Simulation summary

Q: What does evGW@r2SCAN give for Ba3Ga3Si2SbO14 [P321]?
A: The theoretical smallest direct gap is 6.808 eV and the median energy of the optical transitions is 14.09 eV.

Q: What does sX-LDA give for C<sub>3</sub>H<sub>2</sub>F<sub>6</sub>O<sub>4</sub>S<sub>2</sub> [P2<sub>1</sub>]?
A: The theoretical smallest direct gap is 7.065 eV.